DFT results

compound; space group; case; theory; remark; density of states N(E) averaged over approximately E_F ± 0.2 eV [states/eV per atom]
Y3PtGa3Sn2; P-62m; (10-10) surface, 12.5 Å film; r²SCAN; doubtful; 0.323